Calculated properties

[r2SCAN meta-GGA] CoBe3 intermetallic [P3m1]: magnetic moment per atom = 0.00 μB/atom
[r2SCAN meta-GGA] MnBe intermetallic [P63/mmc]: magnetic moment per atom = 0.48 μB/atom
[r2SCAN meta-GGA] ErAu [Pm-3m] (remark: 4f moments left out): magnetic moment per atom = 0.00 μB/atom
[r²SCAN+rVV10] AuInSe2 [I-42m]: magnetic moment per atom = 0.00 μB/atom
[r2SCAN meta-GGA] Sc2SeS2 [Immm]: magnetic moment per atom = 0.00 μB/atom
[r2SCAN meta-GGA] LiEuO2 (lithium europium oxide) [P21/c]: magnetic moment per atom = 1.50 μB/atom
[r²SCAN+rVV10] HfGeTe3 [C2/m]: magnetic moment per atom = 0.00 μB/atom
[HSE06 hybrid DFT] CsInCl2F2 [P4/mmm]: magnetic moment per atom = 0.00 μB/atom
[r2SCAN meta-GGA] Hf3Zr2FeSn3 intermetallic [P63/mcm]: magnetic moment per atom = 0.13 μB/atom
[r²SCAN+rVV10] Tl3GeTe3 [R-3]: magnetic moment per atom = 0.00 μB/atom
[r2SCAN meta-GGA] CsGd2Pt7 intermetallic [R-3m]: magnetic moment per atom = 1.39 μB/atom
[r2SCAN meta-GGA] Zr2NiAl3 intermetallic [R-3m]: magnetic moment per atom = 0.00 μB/atom
[r2SCAN meta-GGA] Ce3Au4Si4 (cerium gold silicide) [Immm] (remark: the magnetic order is undecided): magnetic moment per atom = 0.27 μB/atom
[r2SCAN meta-GGA] Fr5Pb2F9 [R32]: magnetic moment per atom = 0.00 μB/atom
[GGA-PBE] Cu2WS4 (copper tungsten sulfide) [I-42m]: magnetic moment per atom = 0.00 μB/atom
[r2SCAN meta-GGA] LiCo2Sn intermetallic [Fm-3m]: magnetic moment per atom = 0.75 μB/atom
[GGA-PBE] VB2 (vanadium boride) [I41/amd]: magnetic moment per atom = 0.00 μB/atom
[r2SCAN meta-GGA] YHfSbO6 [P312]: magnetic moment per atom = 0.00 μB/atom
[GGA-PBE] tetragonal MoB: magnetic moment per atom = 0.00 μB/atom
[r2SCAN meta-GGA] L10 VRh: magnetic moment per atom = 0.00 μB/atom
[r²SCAN+rVV10] LaV2Ru2Be [Cmcm]: magnetic moment per atom = 0.00 μB/atom
[GGA-PBE] rutile-type VF2: magnetic moment per atom = 0.00 μB/atom
[r2SCAN meta-GGA] high-temperature BaSiO3: magnetic moment per atom = 0.00 μB/atom
[r²SCAN+U] AgNiF4 (silver nickel fluoride) [P2/c] (remark: the magnetic order is undecided): magnetic moment per atom = 0.00 μB/atom
[GGA-PBE] TiO2 (titanium oxide) [C2/m]: magnetic moment per atom = 0.00 μB/atom
[PBE+U] NaV2F6 (sodium vanadium fluoride) [C2/m] (remark: the magnetic order is undecided): magnetic moment per atom = 0.56 μB/atom
[r2SCAN meta-GGA] Ru7B6P [P-6]: magnetic moment per atom = 0.00 μB/atom
[r2SCAN meta-GGA] ScAlC (scandium aluminum carbide) [P4/nmm]: magnetic moment per atom = 0.00 μB/atom
[r2SCAN meta-GGA] SrHf3C2N2 [R-3m]: magnetic moment per atom = 0.00 μB/atom
[r2SCAN meta-GGA] K2NbI4F2 [I4/mmm]: magnetic moment per atom = 0.00 μB/atom
[GGA-PBE] Ti3PtB4 (titanium platinum boride) [P-6m2]: magnetic moment per atom = 0.00 μB/atom
[GGA-PBE] YBi2O4Cl [P4/mmm]: magnetic moment per atom = 0.00 μB/atom